compound & symmetry & method & result \\
\hline
(112) tetragonal C2 K2 surface & I41/acd & r²SCAN+rVV10 & surface energy per unit area 0.3 J/m2 \\
orthorhombic Ga5 La1 Ni2 & Immm & r2SCAN & density ρ 7.47 g/cm^3; energy relative to competing phases 8 meV atom⁻¹; atomization energy per atom 3.99 eV atom⁻¹; DOS at EF 0.32 per eV per atom \\